We ran r2SCAN+rVV10 on the reaction MoOF4 → MoOF3* + F* (opening one of the surface's Si-N bonds) on a-Si₃N₄ with 4.3 NH₂/nm² and 4.3 NH/nm² (1.16 nm² cell) (remark: this method missed its lab check on barriers; its edge-sharing tetrahedra may be unusually reactive; one patch of a glass that a learned potential made; the slab has a lower form) and found that its transition-state level, with the zero of energy at the separated reactants is -0.79 eV.

When the reaction O-H* + AlMe2(OiPr) → O-AlMe(OiPr)* + CH4 (AlMe2(OiPr) = isopropoxodimethylaluminium) at a full inhibitor layer of (dimethylamino)trimethylsilane (bound by SiMe3(NMe2) + H* → SiC3H9* + C2H7N; 2.8 per nm²), less one molecule per cell, on a-SiO₂ with an OH site density of 4.1 sites/nm² (1.45 nm² cell) is calculated with HSE06-D3(BJ)//r2SCAN+rVV10 (remark: not checked against measurements; an unconfirmed saddle; one patch of a glass that a learned potential made; the slab has a lower form), the transition-state level, with the zero of energy at the separated reactants is -0.40 eV, the energy barrier with respect to the adsorbed state is 0.70 eV and the inhibitor-induced shift in transition-state energy (inhibited minus uninhibited surface, each at its best site) is 0.71 eV.